DFT results

According to r²SCAN, cubic Al1 As1 (F-43m, no. 216) ([110] tensile deformation with full transverse and shear relaxation) has a bond distance r_Al–As (bond with the largest elongation, ε_tensile = 12.5%) of 2.575 Å, a bond distance r_Al–As (bond with the largest elongation, ε_tensile = 15%) of 2.602 Å, a bond distance r_Al–As (bond with the largest elongation, ε_tensile = 17.5%) of 2.630 Å, a bond distance r_Al–As (bond with the largest elongation, ε_tensile = 20%) of 2.659 Å, a bond distance r_Al–As (bond with the largest elongation, ε_tensile = 22.5%) of 2.688 Å and a bond distance r_Al–As (bond with the largest elongation, ε_tensile = 25%) of 2.717 Å.